Calculations on a tin-for-indium substitution in AgMg₂InS₄ (I4̄2m) (optimal growth conditions for forming the defect) with r²SCAN with HSE06 band edges (remark: further charges may be stable) yield a defect formation energy with EF halfway between the VBM and CBM of 0.30 eV.
Calculations on a fluorine-for-tellurium substitution in Cu₂Al₂TeS₃ (C2) (optimal growth conditions for forming the defect) with r²SCAN with HSE06 band edges yield a defect formation energy with EF halfway between the VBM and CBM of 1.83 eV.